DFT-PBE gives NbCrN2 (space group P4/mmm) a volume of 10.1 Å³ per atom.

DFT-PBE predicts that CdHgTe2 (space group P-6m2) (started as P-6m2) has a lattice constant a of 4.901 Å, a lattice constant c of 6.947 Å, a density of 6.530 g/cm³, a mean distance to the nearest neighbour of 2.829 Å and a shortest distance from Hg to another atom of 2.829 Å.